Computed values

When MnCoCuGa (F-43m) is calculated with r²SCAN, the saturation magnetic polarisation Js is 1.24 T and the spin polarization at EF is -19 %. We ran r2SCAN+U on ZnCo2SbO6 (P1) and found that its cell volume per atom is 10.6 Å³/atom.